Simulation summary

We ran r²SCAN+U on a random alloy of Ni0.333Cu0.667Nb2O6 [Pbcn, #60] and found that its site-averaged size of the atomic-sphere spin moment on copper is 0.70 μB and its site-averaged size of the atomic-sphere spin moment on nickel is 1.70 μB. When a random alloy of Cd0.75Mn0.25Se [F-43m, #216] is calculated with r²SCAN+rVV10, the site-averaged size of the atomic-sphere spin moment on manganese is 4.30 μB. We ran r²SCAN+rVV10 on a random alloy of (As0.75Ni0.25)2Se3 [P21/c, #14] (remark: The cell didn't keep the structure that is given, since its atoms moved up to 0.9 Å from their sites, so its values are those of a distorted form) and found that its site-averaged size of the atomic-sphere spin moment on nickel is 0.43 μB. We ran r²SCAN+U on a random alloy of Ca0.875Sr0.125V4O9 [P4/n, #85] and found that its site-averaged size of the atomic-sphere spin moment on vanadium is 0.70 μB. When a random alloy of ScRuMn [P63/mmc, #194] is calculated with DFT (r2SCAN), the site-averaged size of the atomic-sphere spin moment on scandium is 0.06 μB, the site-averaged size of the atomic-sphere spin moment on ruthenium is 0.08 μB and the site-averaged size of the atomic-sphere spin moment on manganese is 3.29 μB. When a random alloy of Sr3V1.5Ti0.5O7 [I4/mmm, #139] is calculated with r²SCAN+U, the site-averaged size of the atomic-sphere spin moment on vanadium is 0.73 μB. When a random alloy of (Sb0.625Cr0.375)2S3 [P1, #1] is calculated with r²SCAN+rVV10 (remark: The cell didn't keep the structure that is given, since its atoms moved up to 1.1 Å from their sites, so its values are those of a distorted form), the site-averaged size of the atomic-sphere spin moment on chromium is 2.84 μB and the site-averaged size of the atomic-sphere spin moment on sulfur is 0.06 μB. We ran DFT (r2SCAN) on a random alloy of (Mn0.25Cr0.75)2B [I4/mcm, #140] and found that its site-averaged size of the atomic-sphere spin moment on manganese is 2.06 μB and its site-averaged size of the atomic-sphere spin moment on chromium is 0.56 μB. When a random alloy of La(Rh0.75Co0.25)2Ge2 [I4/mmm, #139] is calculated with DFT (r2SCAN), the site-averaged size of the atomic-sphere spin moment on cobalt is 1.30 μB. When a random alloy of W0.75Fe0.25 [Im-3m, #229] is calculated with DFT (r2SCAN), the site-averaged size of the atomic-sphere spin moment on iron is 2.67 μB. We ran DFT (r2SCAN) on a random alloy of NiPt0.5Fe0.5 [P4/mmm, #123] and found that its site-averaged size of the atomic-sphere spin moment on nickel is 0.86 μB, its site-averaged size of the atomic-sphere spin moment on iron is 3.19 μB and its site-averaged size of the atomic-sphere spin moment on platinum is 0.33 μB. When a random alloy of CaZn1.2Ni3.8 [P6/mmm, #191] is calculated with DFT (r2SCAN), the site-averaged size of the atomic-sphere spin moment on nickel is 0.31 μB. When a random alloy of Sr2Co0.75Ca0.25WO6 [P-1, #2] is calculated with r²SCAN+U, the site-averaged size of the atomic-sphere spin moment on cobalt is 2.63 μB. When a random alloy of GdV0.375Ti0.625O3 [Pnma, #62] is calculated with r²SCAN+U, the site-averaged size of the atomic-sphere spin moment on gadolinium is 6.82 μB, the site-averaged size of the atomic-sphere spin moment on titanium is 0.34 μB and the site-averaged size of the atomic-sphere spin moment on vanadium is 2.02 μB. We ran DFT (r2SCAN) on a random alloy of Ga0.75V0.25N [P63mc] and found that its site-averaged size of the atomic-sphere spin moment on vanadium is 1.41 μB. When a random alloy of Fe0.75Co0.25Sn2 [I4/mcm, #140] is calculated with DFT (r2SCAN), the site-averaged size of the atomic-sphere spin moment on iron is 2.50 μB and the site-averaged size of the atomic-sphere spin moment on cobalt is 0.93 μB. We ran r²SCAN+U on a random alloy of LuNi0.5Fe0.5O3 [Pnma] and found that its site-averaged size of the atomic-sphere spin moment on iron is 3.82 μB, its site-averaged size of the atomic-sphere spin moment on nickel is 1.34 μB and its site-averaged size of the atomic-sphere spin moment on oxygen is 0.08 μB. When a random alloy of Mg(Ti0.25Cr0.75)2O4 [C2/m, #12] is calculated with r²SCAN+U, the site-averaged size of the atomic-sphere spin moment on chromium is 2.43 μB and the site-averaged size of the atomic-sphere spin moment on titanium is 0.67 μB. We ran r²SCAN+U on a random alloy of LaV0.625Y0.375O3 [Pnma, #62] and found that its site-averaged size of the atomic-sphere spin moment on vanadium is 1.50 μB. When a random alloy of Nb0.222Cr0.778Si2 [P6222, #180] is calculated with DFT (r2SCAN), the site-averaged size of the atomic-sphere spin moment on chromium is 0.26 μB and the site-averaged size of the atomic-sphere spin moment on niobium is 0.08 μB. When a random alloy of Cr0.75Ru0.25O2 [P42/mnm, #136] is calculated with r²SCAN+U, the site-averaged size of the atomic-sphere spin moment on chromium is 2.03 μB, the site-averaged size of the atomic-sphere spin moment on ruthenium is 1.05 μB and the site-averaged size of the atomic-sphere spin moment on oxygen is 0.11 μB. When a random alloy of LuV0.5Cr0.5O3 [Pnma, #62] is calculated with r²SCAN+U, the site-averaged size of the atomic-sphere spin moment on chromium is 2.38 μB and the site-averaged size of the atomic-sphere spin moment on vanadium is 1.47 μB. When a random alloy of La3Ir0.25Sb0.75O7 [Cmcm, #63] is calculated with DFT (r2SCAN), the site-averaged size of the atomic-sphere spin moment on iridium is 0.80 μB. When a random alloy of Mg0.875Ni0.125S [Fm-3m] is calculated with DFT (r2SCAN), the site-averaged size of the atomic-sphere spin moment on nickel is 1.48 μB.